Calculations on NiPt (112̄0) (P3m1, #156) (8.0 Å slab) with r²SCAN yield a near-Fermi-level density of states (DOS, window half-width ≈ 0.2 eV) of 0.780 states/eV per atom, a spin polarization around the Fermi energy of -56.54 % and a maximum site-projected spin moment of 1.256 Bohr magnetons.
Calculations on Nb₄O₅ (001) (P4₂/nmc, #137) (4.8 Å slab) with PBEsol yield a near-Fermi-level density of states (DOS, window half-width ≈ 0.2 eV) of 0.543 states/eV per atom.
With PBEsol, we obtain for VPtGa (110) (I4mm, #107) (9.8 Å slab) a near-Fermi-level density of states (DOS, window half-width ≈ 0.2 eV) of 0.745 states/eV per atom.
Calculations on YbCuSb (112̄0) (P6₃mc, #186) (6.7 Å slab) with PBEsol (remark: doubtful) yield a near-Fermi-level density of states (DOS, window half-width ≈ 0.2 eV) of 2.725 states/eV per atom.
Calculations on a (10-10) film of TiCr2 (about 8 Å thick) with optPBE-vdW yield a near-Fermi-level density of states (DOS, window half-width ≈ 0.2 eV) of 1.155 states/eV per atom.
With optPBE-vdW, we obtain for a (110) surface slab of Ti₃RhPt₂ (film thickness ca. 8 Å, Miller indices {110} in the underlying tetragonal lattice, Au substitution at the outermost Pt positions) a near-Fermi-level density of states (DOS, window half-width ≈ 0.2 eV) of 1.322 states/eV per atom.
With r²SCAN, we obtain for ScZnIn₂ (001) (Cmcm, #63) (7.4 Å slab) (remark: doubtful) a near-Fermi-level density of states (DOS, window half-width ≈ 0.2 eV) of 0.622 states/eV per atom.
Calculations on Co₂Pd₃Ni₄ (110) (C2/m, #12) (10.2 Å slab) with LDA yield a near-Fermi-level density of states (DOS, window half-width ≈ 0.2 eV) of 1.387 states/eV per atom, a spin polarization around the Fermi energy of -78.13 % and a maximum site-projected spin moment of 1.994 Bohr magnetons.
Calculations on the (110) surface of NbCu2Zn3 (P4/mmm) (8.0 Å film) with PBEsol yield a near-Fermi-level density of states (DOS, window half-width ≈ 0.2 eV) of 0.455 states/eV per atom.
With BEEF-vdW, we obtain for Zr₅Se₄ (110) (I4/m, #87) (7.3 Å slab) (remark: doubtful) a near-Fermi-level density of states (DOS, window half-width ≈ 0.2 eV) of 0.483 states/eV per atom.
Calculations on the (010) surface of TiNbMo4 (Cmmm) (14.3 Å film) with r2SCAN+SOC (remark: doubtful) yield a near-Fermi-level density of states (DOS, window half-width ≈ 0.2 eV) of 1.120 states/eV per atom.
Calculations on Zr6RuIn (R-3) with PBEsol yield a near-Fermi-level density of states (DOS, window half-width ≈ 0.2 eV) of 1.052 states/eV per atom, a G_VRH of 49.20 GPa, an E_VRH of 127.8 GPa, an elastic tensor component C11 of 168.4 GPa, an elastic tensor component C12 of 60.21 GPa and an elastic tensor component C13 of 77.22 GPa.
With r2SCAN+SOC, we obtain for In₃Ga₂Sn₂ (100) (C2/m, #12) (10.2 Å slab) a near-Fermi-level density of states (DOS, window half-width ≈ 0.2 eV) of 0.509 states/eV per atom.
Calculations on ordered Si₀.₅Sn₀.₅ (001) (I2₁3, #199) (slab thickness 10.7 Å, H-passivated) with r²SCAN yield a near-Fermi-level density of states (DOS, window half-width ≈ 0.2 eV) of 0.096 states/eV per atom and a surface formation energy with respect to the bulk and H₂ molecules of 0.001 J m⁻².
Calculations on V₄Cr₃ (010) (Cm, #8) (5.8 Å slab) with MS-PBEl yield a near-Fermi-level density of states (DOS, window half-width ≈ 0.2 eV) of 1.370 states/eV per atom.
With r²SCAN, we obtain for Fe₂Co₂Pd (I4/mmm, #139) a near-Fermi-level density of states (DOS, window half-width ≈ 0.2 eV) of 0.579 states/eV per atom, a spin polarization around the Fermi energy of -60.48 %, a G_VRH of 87.71 GPa, an E_VRH of 227.6 GPa, an elastic tensor component C11 of 267.8 GPa and an elastic tensor component C12 of 136.3 GPa.
Calculations on Mg₄RhPd₂Au (112̄0) (R3̄m, #166) (6.7 Å slab) with HSE06 (remark: doubtful) yield a near-Fermi-level density of states (DOS, window half-width ≈ 0.2 eV) of 0.336 states/eV per atom.
With v2-sregTM, we obtain for V (111) (Fd3̄m, #227) (9.9 Å slab) a near-Fermi-level density of states (DOS, window half-width ≈ 0.2 eV) of 0.971 states/eV per atom.
With HSE06, we obtain for Hf₂NiSi₂ (100) (P4/mbm, #127) (12.3 Å slab) a near-Fermi-level density of states (DOS, window half-width ≈ 0.2 eV) of 0.285 states/eV per atom.
With PBEsol, we obtain for ZrTa₂WC₄ (I4̄m2, #119) a near-Fermi-level density of states (DOS, window half-width ≈ 0.2 eV) of 0.343 states/eV per atom, a G_VRH of 217.5 GPa, an E_VRH of 534.2 GPa, an elastic tensor component C11 of 722.3 GPa, an elastic tensor component C12 of 127.9 GPa and an elastic tensor component C13 of 123.1 GPa.
Calculations on YScIrNi (F4̄3m, #216) with HISS yield a near-Fermi-level density of states (DOS, window half-width ≈ 0.2 eV) of 0.415 states/eV per atom and a ⟨v_F⟩ of 7.603 10⁵ m/s.
Calculations on Li₄IrO₅ (001) (I4/m, #87) (7.8 Å slab) with r²SCAN yield a near-Fermi-level density of states (DOS, window half-width ≈ 0.2 eV) of 0.673 states/eV per atom.
With LDA, we obtain for a two-dimensional crystal of ordered Hf₀.₈Zr₀.₂S₀.₂Te₁.₈ (Cm, #8) (2-layer) a near-Fermi-level density of states (DOS, window half-width ≈ 0.2 eV) of 0.210 states/eV per atom.
With rev-vdW-DF2, we obtain for Hf₄C₂AsSe (112̄0) (P6̄m2, #187) (8.5 Å slab) a near-Fermi-level density of states (DOS, window half-width ≈ 0.2 eV) of 0.462 states/eV per atom.
Calculations on B19′ NiTi (001) (18.6 Å slab) with WC yield a near-Fermi-level density of states (DOS, window half-width ≈ 0.2 eV) of 0.777 states/eV per atom.
With HISS, we obtain for Fe₂Pt₅Ni₃ (101) (P4/mmm, #123) (10.6 Å slab) a near-Fermi-level density of states (DOS, window half-width ≈ 0.2 eV) of 0.293 states/eV per atom, a spin polarization around the Fermi energy of -23.36 % and a maximum site-projected spin moment of 3.509 Bohr magnetons.
With r²SCAN, we obtain for Ti₅CrN₆ (010) (C2/m, #12) (13.3 Å slab) (remark: not the ground state) a near-Fermi-level density of states (DOS, window half-width ≈ 0.2 eV) of 0.374 states/eV per atom, a spin polarization around the Fermi energy of 1.86 % and a maximum site-projected spin moment of 2.332 Bohr magnetons.
With HSE06, we obtain for CaCuIn₂ (010) (Cmcm, #63) (10.6 Å slab) a near-Fermi-level density of states (DOS, window half-width ≈ 0.2 eV) of 0.305 states/eV per atom.
With HSE06, we obtain for HfTi4C2N3 (I4mm) a near-Fermi-level density of states (DOS, window half-width ≈ 0.2 eV) of 0.266 states/eV per atom.
Calculations on WRhPt (I4mm, #107) with PBEsol yield a near-Fermi-level density of states (DOS, window half-width ≈ 0.2 eV) of 0.719 states/eV per atom, a ⟨v_F⟩ of 5.199 10⁵ m/s, a G_VRH of 140.2 GPa, an E_VRH of 362.9 GPa, an elastic tensor component C11 of 532.4 GPa and an elastic tensor component C12 of 122.5 GPa.
Calculations on the (010) surface of CaPtAl (Pbcm) (7.5 Å film) with r2SCAN+SOC (remark: doubtful) yield a near-Fermi-level density of states (DOS, window half-width ≈ 0.2 eV) of 0.443 states/eV per atom.
With WC, we obtain for the (110) surface of Rh2CuAl (Fm-3m) (10.4 Å film) (remark: doubtful) a near-Fermi-level density of states (DOS, window half-width ≈ 0.2 eV) of 0.958 states/eV per atom.